Simulation summary

- Fe₈Co₄Ni₃Pd (Pmm2): EAM (force field) volume per atom 11.7 Å³ per atom